DFT results

## GaHf4C2Se (P-6m2), neutral C-site vacancy, 32-atom cell, chemical potentials of the pure elements
DFT (r2SCAN) results
ΔEf: 3.7 eV

## Sr-Ga compound Sr5Ga9 (C2/m), neutral Sr-site vacancy (18-fold site), 42-site supercell, μ_Sr at the Sr-rich limit
hybrid DFT (HSE06) results
remark: doubtful: it includes the strain energy of another functional's geometry
ΔEf: 1.3 eV

## tungsten diboride (R-3m), neutral native B interstitial, 36-site supercell, μ_B at the B-rich limit
hybrid DFT (HSE06) results
remark: doubtful: it includes the strain energy of another functional's geometry
ΔEf: 1.7 eV

## AlGaCo2Ir2Ti2 (P-4m2), neutral Al-on-Ga antisite defect, 32-atom cell, chemical potentials of the pure elements
DFT (r2SCAN) results
remark: doubtful: it includes the strain energy of another functional's geometry
ΔEf: -0.7 eV